{"compound": "Ca2PdPt3Ga4", "space_group": "P-4m2", "method": "r2SCAN", "minimum platinum–gallium bond distance d_min [Å]": 2.48, "minimum palladium–gallium bond distance d_min [Å]": 2.52, "minimum calcium–platinum bond distance d_min [Å]": 3.19}
{"compound": "ordered Ba0.5Ca0.5Sn", "space_group": "Cmcm, #63", "method": "r2SCAN", "distance between nearest tin atoms [Å]": 2.92, "minimum calcium–tin bond distance d_min [Å]": 3.36, "minimum barium–tin bond distance d_min [Å]": 3.56}
{"compound": "Ca3Zn2In", "space_group": "P4/mmm", "method": "r2SCAN", "minimum calcium–zinc bond distance d_min [Å]": 3.16, "minimum calcium–indium bond distance d_min [Å]": 3.32}
{"compound": "Au7Cu2", "space_group": "P-31m, #162", "method": "r2SCAN", "minimum copper–gold bond distance d_min [Å]": 2.74, "distance between nearest gold atoms [Å]": 2.78}
{"compound": "Pd2GdGe2", "space_group": "I4/mmm, #139", "method": "r2SCAN", "distance between nearest germanium atoms [Å]": 2.43, "minimum palladium–germanium bond distance d_min [Å]": 2.50, "minimum gadolinium–germanium bond distance d_min [Å]": 3.25}
{"compound": "Rb3KTl2H6", "space_group": "P-3m1", "method": "r2SCAN", "minimum thallium–hydrogen bond distance d_min [Å]": 2.03, "minimum potassium–hydrogen bond distance d_min [Å]": 2.60, "minimum rubidium–hydrogen bond distance d_min [Å]": 3.13}
{"compound": "Ag2CeRb2Te4", "space_group": "C2/m, #12", "method": "r²SCAN+rVV10", "minimum silver–tellurium bond distance d_min [Å]": 2.81, "minimum cerium–tellurium bond distance d_min [Å]": 3.08, "minimum rubidium–tellurium bond distance d_min [Å]": 3.62}
{"compound": "Sc3Re2Si4", "space_group": "C2/c", "method": "r2SCAN", "minimum rhenium–silicon bond distance d_min [Å]": 2.43, "distance between nearest silicon atoms [Å]": 2.45, "minimum scandium–silicon bond distance d_min [Å]": 2.58}
{"compound": "barium titanium sulfide", "space_group": "Pnma, #62", "method": "r2SCAN", "minimum titanium–sulfur bond distance d_min [Å]": 2.42, "minimum barium–sulfur bond distance d_min [Å]": 3.15}
{"compound": "Al2CoFe", "space_group": "Pmma, #51", "method": "r2SCAN", "minimum cobalt–aluminum bond distance d_min [Å]": 2.44, "minimum iron–aluminum bond distance d_min [Å]": 2.48}
{"compound": "InCaRbTe3", "space_group": "Cmcm, #63", "method": "r²SCAN+rVV10", "minimum indium–tellurium bond distance d_min [Å]": 2.74, "minimum calcium–tellurium bond distance d_min [Å]": 3.19, "minimum rubidium–tellurium bond distance d_min [Å]": 3.69}
{"compound": "Co11TiY", "space_group": "Imm2, #44", "method": "r2SCAN", "distance between nearest cobalt atoms [Å]": 2.29, "minimum titanium–cobalt bond distance d_min [Å]": 2.34, "minimum yttrium–cobalt bond distance d_min [Å]": 2.88}
{"compound": "Pt2PdLaSi2", "space_group": "P-3m1, #164", "method": "r2SCAN", "minimum platinum–silicon bond distance d_min [Å]": 2.44, "minimum palladium–silicon bond distance d_min [Å]": 2.72, "minimum lanthanum–platinum bond distance d_min [Å]": 3.23}
{"compound": "CsKH6TeO10S", "space_group": "P2_1/c, #14", "method": "r2SCAN", "minimum hydrogen–oxygen bond distance d_min [Å]": 0.99, "minimum sulfur–oxygen bond distance d_min [Å]": 1.48, "minimum tellurium–oxygen bond distance d_min [Å]": 1.92, "minimum potassium–oxygen bond distance d_min [Å]": 2.69, "minimum cesium–oxygen bond distance d_min [Å]": 3.05}
{"compound": "AuCu2Rh", "space_group": "P4/mmm, #123", "method": "r2SCAN", "minimum rhodium–copper bond distance d_min [Å]": 2.56, "minimum copper–gold bond distance d_min [Å]": 2.65}
{"compound": "AlIrRhHf", "space_group": "I-4m2, #119", "method": "r2SCAN", "minimum hafnium–iridium bond distance d_min [Å]": 2.73, "minimum hafnium–rhodium bond distance d_min [Å]": 2.73, "minimum rhodium–aluminum bond distance d_min [Å]": 2.73}
{"compound": "RuZn15", "space_group": "P-6m2", "method": "r2SCAN", "distance between nearest zinc atoms [Å]": 2.63, "minimum ruthenium–zinc bond distance d_min [Å]": 2.64}
{"compound": "Ca2NiCu3Ga4", "space_group": "P-4m2", "method": "r2SCAN", "minimum copper–gallium bond distance d_min [Å]": 2.39, "minimum nickel–gallium bond distance d_min [Å]": 2.39, "minimum calcium–copper bond distance d_min [Å]": 3.13}
{"compound": "LiScNiGe", "space_group": "F-43m", "method": "r2SCAN", "minimum lithium–germanium bond distance d_min [Å]": 2.60, "minimum lithium–scandium bond distance d_min [Å]": 2.60, "minimum scandium–nickel bond distance d_min [Å]": 2.60}
{"compound": "Cs2RbTlBr6", "space_group": "P21/c", "method": "r²SCAN+rVV10", "minimum thallium–bromine bond distance d_min [Å]": 2.75, "minimum rubidium–bromine bond distance d_min [Å]": 3.26, "minimum cesium–bromine bond distance d_min [Å]": 3.58}
{"compound": "Ga3V4Sc2C3", "space_group": "C2/c, #15", "method": "r2SCAN", "minimum vanadium–carbon bond distance d_min [Å]": 1.99, "minimum scandium–carbon bond distance d_min [Å]": 2.30, "distance between nearest gallium atoms [Å]": 2.64}
{"compound": "Pd4SrSb12", "space_group": "Im-3, #204", "method": "r²SCAN+rVV10", "minimum palladium–antimony bond distance d_min [Å]": 2.71, "minimum strontium–antimony bond distance d_min [Å]": 3.61}
{"compound": "Pb2Cs2Br5F", "space_group": "Amm2, #38", "method": "r²SCAN+rVV10", "minimum lead–fluorine bond distance d_min [Å]": 2.34, "minimum lead–bromine bond distance d_min [Å]": 2.91, "minimum cesium–fluorine bond distance d_min [Å]": 3.59, "minimum cesium–bromine bond distance d_min [Å]": 3.69}
{"compound": "Ga2MgLa3", "space_group": "P4/mmm, #123", "method": "r2SCAN", "minimum lanthanum–gallium bond distance d_min [Å]": 3.21, "minimum lanthanum–magnesium bond distance d_min [Å]": 3.47}